When Sn3PbTe4 (Pm-3m) is calculated with r²SCAN, the a-axis length is 6.414 angstrom, the volumetric mass density is 6.756 g cm⁻³, the mean nearest-neighbour (NN) spacing is 3.207 angstrom, the minimum first-shell distance around Sn is 3.207 angstrom and the longest center-to-vertex distance in the Sn coordination polyhedron is 3.207 angstrom.
When BeHg4Te5 (I-4) ((001) biaxial strain, ε = +2.4%) is calculated with optPBE-vdW, the volume per atom is 34 A^3/atom.